Simulation summary

At the r2SCAN ΔSCF on HSE06 geometries level, an Al atom (bonded to 4 O at 1.81 to 1.93 Å and 1 N at 1.84 Å; bonded to the added N; 3.4 Å into the amorphous Al2O3 from the interface) at an O vacancy with added N (charge 0; spin moment 1 μB; 5.2 Å into the amorphous Al2O3 from the interface) in a stack of amorphous Al2O3 on amorphous InGa3Zn2O8 (remark: atoms' shifts narrowly missed their lab check; one small model of the interface; the mean of any spin-split line; includes a wider rearrangement of the stack; the frozen core made Al's shifts 12% off in test molecules) shows a ΔEB(Al 2p) referenced to the average line position inside the a-Al₂O₃ layer without the defect of -0.55 eV.
At the CCSD(T)//ωB97X-D3(BJ) level, the metathesis reaction TaH(CH₃)₃Cl + BH₃ → TaH₂(CH₃)₃ + BH₂Cl in the gas phase (remark: not checked against measurements) shows an enthalpy of reaction at 298 K of 86.4 kJ/mol.
At the PBEsol level, C1 Zr1 (space group Fm-3m) (stretched along [111], otherwise unconstrained) (remark: past the first instability in r2SCAN) shows a tensile Cauchy stress σ at a strain of 17.5% of 57.4 GPa, a tensile Cauchy stress σ at a strain of 20% of 62.7 GPa, a tensile Cauchy stress σ at a strain of 22.5% of 67.2 GPa, a tensile Cauchy stress σ at a strain of 25% of 71.0 GPa, a tensile Cauchy stress σ at a strain of 27.5% of 74.0 GPa and a tensile Cauchy stress σ at a strain of 30% of 76.2 GPa.
At the transition-state theory on HSE06-D3(BJ)//r2SCAN+rVV10 level, the reaction Si-N-H* + WF6 → Si-N-WF5* + HF (next cycle's ligand exchange; following N-H* + SiCl4 → N-SiCl3* + HCl and then N-SiCl3* + NH3 → N-SiCl2(NH2)* + HCl and then N-SiCl2(NH2)* + NH3 → N-SiCl(NH2)2* + HCl and then N-SiCl(NH2)2* + NH3 → N-Si(NH2)3* + HCl; the grafted Si is bonded to one NH of the surface) on β-Si₃N₄(0001) terminated with 6.0 NH₂ and 6.0 NH groups per nm² (A_cell = 1.50 nm²) (remark: r2SCAN+rVV10 missed its lab check on barriers) shows a log10 of the barrier-crossing rate in s⁻¹ per vacant site from the gas phase at 100 °C and 1 Torr of -1.2, a log10 of the barrier-crossing rate in s⁻¹ per vacant site from the gas phase at 200 °C and 1 Torr of -1.1, a log10 of the barrier-crossing rate in s⁻¹ per vacant site from the gas phase at 300 °C and 1 Torr of -0.9, a log10 of the barrier-crossing rate in s⁻¹ per vacant site from the gas phase at 400 °C and 1 Torr of -0.9, a decadic logarithm of the unimolecular rate constant (s⁻¹) for reaction of the adsorbed complex at 100 °C of -0.2 and a decadic logarithm of the unimolecular rate constant (s⁻¹) for reaction of the adsorbed complex at 200 °C of 2.6.
At the RPBE//rev-vdW-DF2 level, the surface reaction hfac(ads) + N₂H₄(ads) → Hhfac(ads) + NH₂NH(ads) on Ir(100) (Hhfac: hexafluoroacetylacetone (enol), hfac: hexafluoroacetylacetonate) (remark: not checked against measurements) shows a reaction energy for separately adsorbed reactants and products of -0.07 eV.
At the PBEsol on HSE06 geometries level, a nearest-neighbor Ta_{Zr}–Sr_{Zr} pair in baddeleyite (ZrO₂) (charge -2, spin 1/2, about C1 symmetry, nucleus: Ta with 7 O at 1.95 to 2.27 Å, part of the defect and with the most spin) (remark: transition-metal guests' couplings missed their lab check; much of the isotropic part may be the PAW potential's error; the PAW potential made test molecules' isotropic parts too large; the orbital term is left out, and may be large; the isotropic part lacks core polarization) shows an isotropic hyperfine coupling constant of ¹⁸¹Ta of -220 MHz.
At the LAK on r2SCAN geometries level, an In atom (bonded to 4 O; to 5 O without the defect; 2.37 Å from the defect) at an O vacancy (charge +2; the missing O was bonded to 4 In; nearest metals In at 2.4 Å, In at 2.5 Å, In at 2.5 Å, In at 2.7 Å and Zn at 3.5 Å) in amorphous In-Zn oxide (In:Zn = 2:1) (remark: such values missed their lab check, which had only other elements; a learned potential made the glass) shows an indium-115 quadrupolar coupling C_Q of 168 MHz.
According to r2SCAN ΔSCF, a Ga atom (with a share of the trapped electrons; neighbours O at 1.85, 1.90 and 2.00 Å; nearest metal In at 2.61 Å; 2.61 Å from the defect) at interstitial H (charge -1; as a hydroxyl; nearest metals Ga at 2.3 Å, Ga at 2.4 Å, Ga at 2.6 Å, Ga at 2.7 Å and Ga at 2.8 Å) in amorphous In-Ga-Zn oxide (In:Ga:Zn = 1:4:1) (remark: not checked against measurements; a learned potential made the glass; metals trap two of the electrons, and in HSE06 such forms are almost never as stable as charge +1; includes a lasting rearrangement of the glass; without the cell's charged background, about 0.2 eV higher per unit of positive charge) has a Ga 2p core-level binding energy shift relative to the Ga average in the defect-free film of -0.44 eV.
At the DD-r2SCAN level, B on Si's site next to N on O's site in α-quartz SiO2 (space group P3221) (in its lowest form at each charge) (remark: the spin is unsure; its two charges lie on unlike sites or axes; not checked against measurements) shows a (+1/0) defect level above the top of the valence band of 3.75 eV, a dε(+1/0)/dP, referenced to the VBM of 117 meV/GPa and a ∂(E_CBM − ε(+1/0))/∂P of 12 meV/GPa.
At the r2SCAN level, the (001) surface of BaTiO3 (space group P4mm) (tetragonal perovskite structure, 16.5 Å slab, relaxed in the 1×1 cell, cut between atomic planes 1.97 Å apart, with O outermost on one side and Ba on the other, on the side cut with Ba outermost, for the Ti atom 1.87 Å below the outermost atom) (remark: in r2SCAN the structure is unstable, or nearly so, even before it's strained; may depend on the slab's thickness) shows an outward relaxation relative to the bulk-terminated position of -0.07 Å, an in-plane displacement from the bulk position of 0.00 Å, a partial charge from Bader analysis of 2.27 e and a closest Ti-O contact of 1.866 Å.
According to r2SCAN+rVV10//rev-vdW-DF2, Rh(100) with adsorbed CHCCCH (remark: the same calculation in rev-vdW-DF2 missed its lab check) has an energy of adsorption (negative = exothermic) of -5.57 eV and a formation energy relative to CH₄(g) and H₂(g) of 4.16 eV.
At the BEEF-vdW on rescaled rev-vdW-DF2 geometries level, Pt in place of one Ti atom 4.6 Å below the Si/Ti-terminated C54-TiSi2(131) surface (axes a < b < c) (remark: the same calculation in rev-vdW-DF2 missed its lab check on pure metals) shows a substitution energy of Pt for Ti relative to bulk Pt and bulk Ti of 0.93 eV.
At the r2SCAN level, a Zn atom (bonded to 4 O; 2.72 Å from the defect) at an O vacancy with one H 3.7 Å away (charge -1; as H on metal; the missing O was bonded to 1 In, 1 Ga and 2 Zn; the metals nearest to the vacant site are Ga at 1.2 Å, Ga at 1.7 Å, Ga at 2.8 Å, Zn at 3.0 Å and In at 3.3 Å) in amorphous InGaZnO₄ cooled from the melt at 3 K/ps (remark: not checked against measurements; a learned potential made the glass; it may ionize in a larger cell; metals trap two of the electrons, and in HSE06 such forms are almost never as stable as charge +1; without the cell's charged background, about 0.2 eV higher per unit of positive charge; with the core hole its sign may differ) shows a Zn 1s BE shift (initial state only) vs. mean Zn BE of the defect-free film of 0.36 eV and a defect-induced initial-state shift in the Zn 1s binding energy of the same atom of 0.14 eV.
According to harmonic transition-state theory on RPBE//rev-vdW-DF2, the reaction Ni(CH2CHCH2)2* → Ni(CH2CHCH2)(CH2CHCH)* + H* on Al-terminated Ni2Al3(10-11) has a log10 of the forward rate constant in s⁻¹ at 200 °C of 4.5, a log10 of the forward rate constant in s⁻¹ at 300 °C of 6.0, a log10 of the forward rate constant in s⁻¹ at 400 °C of 7.0, a log10 of the backward rate constant in site⁻¹ s⁻¹ at 300 °C and unit coverages of 0.1 and a log10 of the probability of reaction per surface impingement from the gas at 300 °C of 0.0.
At the PBEsol ΔSCF on r2SCAN geometries level, a nearest-neighbor N_{As}–Mg_{Ga} pair in zincblende GaAs (space group F-43m) (charge -1, atom: Ga with 1 N at 2.02 Å and 3 As at 2.48 to 2.53 Å, 2.0 Å from the defect) (remark: such values missed their lab check, which had only other elements; one k-point can split like atoms by about 0.3 eV) shows a Ga 2p XPS chemical shift relative to the defect-free host of -0.01 eV.
At the rev-vdW-DF2//r2SCAN+rVV10 level, the etch step (*Si)GeH2Cl + H2O(g) → *SiH + GeH2Cl(OH)(g) (H2O breaking the last Ge-Si back bond) on Si(111) surface with each topmost Si atom bonded to one H atom (A_cell = 1.15 nm²) (remark: not checked against measurements) shows a pre-reaction adsorption energy (negative = favorable) of -0.23 eV, a net energy change from isolated reactants to isolated products of 0.31 eV, an energy change on forming the adsorbed products from the separated reactants of 0.12 eV and an E_des of the gaseous product of 0.19 eV.